Task: estimate the r2SCAN on r2SCAN+rVV10 geometries result for an F atom (bonded to B, and to Hf of the surface; F-B 1.57 Å, F-surface Hf 2.08 Å) of intact adsorbed BF3 on clean monoclinic HfO2(001) surface (surface concentration Γ = 0.95 nm⁻²) (remark: the surface is metastable, as it has a lower form; partly dissociated, with a bond stretched by over 18%; at best metastable, as a reacted form is lower; a bond of the surface opens).
Answer: Bader charge on F in the ground state -0.81 e, Q_Bader of F (final state, incl. core-hole charge) -0.03 e and extra electrons in the adsorbate's Bader volumes with the core hole relative to the ground state (overestimate of charge transfer) 0.20